Simulation summary

At the r2SCAN on HSE06 geometries level, a carbon dopant on an oxygen site in B4 OZn (charge -1, spin 1/2, about C1 symmetry, nucleus: Zn with 1 C at 1.95 Å and 3 O at 1.98 to 2.04 Å, 1.95 Å from the atom with the most spin) shows a ⁶⁷Zn quadrupolar coupling constant CQ of -19.5 MHz and a Voronoi spin population of the atom of 0.043 electrons.